[r²SCAN] Ta5Si11 (C222): energy of formation = -0.36 eV per atom